Simulation summary

Task: estimate the DFT (PBE) result for InAlP2 [P3m1] (-0.5% biaxial strain in the (0001) plane).
Answer: volume 23.4 Å³/atom